Calculated properties

r2SCAN gives TiAl (P4/mmm) (L10 structure, in tension along [001], other stresses relaxed) (remark: past the first instability in r2SCAN) a d(Ti–Al) of the most stretched bond at tensile strain ε = 20% of 3.091 Å, a d(Ti–Al) of the most stretched bond at tensile strain ε = 22.5% of 3.128 Å, a d(Ti–Al) of the most stretched bond at tensile strain ε = 25% of 3.166 Å, a d(Ti–Al) of the most stretched bond at tensile strain ε = 27.5% of 3.205 Å, a d(Ti–Al) of the most stretched bond at tensile strain ε = 30% of 3.244 Å and a d(Ti–Al) of the most stretched bond at tensile strain ε = 32.5% of 3.284 Å.